## bare TiN(100), ordered monolayer of the carboxylic acid C13H23F3O2 (R-COOH → RCOO* + ½ H2, R = 12,12,12-trifluorododecyl), 4.48 molecules per nm², 2 per cell
BEEF-vdW on rev-vdW-DF2 geometries results
remark: this kind of calculation missed its lab check; such changes were mostly too negative
work function difference (coated minus uncoated): 1.73 eV